DFT results

* amorphous gallium zinc oxide with an atomic Ga:Zn ratio of 5:1, O atom (bonded to 2 Ga and 1 Zn; 3.74 Å from the defect) at interstitial H (charge -1; as a hydroxyl; nearest metals Ga at 2.2 Å, Zn at 2.5 Å, Ga at 2.5 Å, Ga at 2.7 Å and Ga at 3.1 Å): LAK on r2SCAN geometries (remark: such values missed their lab check; a learned potential made the glass; metals trap two of the electrons; includes a lasting rearrangement of the glass) quadrupole coupling C_Q of ¹⁷O -4.58 MHz